Computed values

crystal	case	functional	remark	free surface segregation energy, bulk NiAl substitutional site → NiAl fracture surface (negative when surface-bound) [eV]
Ti substituting for Al at the coincidence interface of NiAl(110) with Ta-terminated WC-type TaN(0001)	one solute atom per 1.51 nm², matched at 13:20 surface cells, rotated by 16.1°, TaN strained by 1.5% and -0.6%	DFT-r2SCAN	not checked against measurements; an idealized interface, with no sites tried inside the TaN; the host has moments that may be an artifact; the conductor would break within itself first	-0.22